Computed values

## ordered CdSe$_{0.625}$Te$_{0.375}$ in P3m1, -3% biaxial strain parallel to (0001)
DFT-PBEsol results
remark: doubtful
energy difference ΔE with respect to the unstrained lattice: 14.13 meV/atom

## HfPtS$_2$Te$_2$, 2D sheet, uniaxial strain of +1.5% parallel to the shortest primitive vector, no Poisson relaxation
DFT-PBE results
energy difference ΔE with respect to the unstrained lattice: 1.653 meV/atom
uniaxial membrane stress (negative in compression): 0.862 N/m